First-principles data

According to PET-OMat-S (machine-learned potential), Co2AuCu3Sn6 (P312) has a ΔH$_{f}$ of -0.04 eV per atom. According to PBEsol, Mg$_{2}$PtAl (P6$_{3}$/mmc, no. 194) has a ΔH$_{f}$ of -0.70 eV per atom. At the MACE-MPA-0 (machine-learned potential) level, Ga$_{2}$Al$_{8}$P$_{4}$Sb$_{5}$As (C2, no. 5) shows a ΔH$_{f}$ of -0.30 eV per atom. At the r2SCAN level, CaMnCl4 (P2/m, no. 10) (remark: doubtful: it includes the strain energy of another functional's geometry) shows a ΔH$_{f}$ of -2.16 eV per atom. According to PBEsol, InGaAl2P2As2 (Cm) has a ΔH$_{f}$ of -0.36 eV per atom. At the rev-vdW-DF2 level, BiSbTe3 (R3m) shows a ΔH$_{f}$ of -0.17 eV per atom. According to r2SCAN, RhPtNiAl$_{3}$ (P4mm, no. 99) has a ΔH$_{f}$ of -0.94 eV per atom. According to PBEsol, NbIr (Pmma) has a ΔH$_{f}$ of -0.53 eV per atom. According to HSE06, Sc$_{2}$S (P4/nmm, no. 129) (remark: doubtful: it includes the strain energy of another functional's geometry) has a ΔH$_{f}$ of -1.38 eV per atom. According to SCAN+rVV10, Hf$_{3}$ZrPd$_{2}$ (P4mm, no. 99) (remark: doubtful: it includes the strain energy of another functional's geometry) has a ΔH$_{f}$ of -0.56 eV per atom. According to OFR2, Nb3Si2 (P4/mbm) (remark: doubtful: it includes the strain energy of another functional's geometry) has a ΔH$_{f}$ of -0.66 eV per atom. At the PBEsol level, Zr$_{2}$V$_{3}$Al (R$\bar{3}$m, no. 166) shows a ΔH$_{f}$ of -0.11 eV per atom.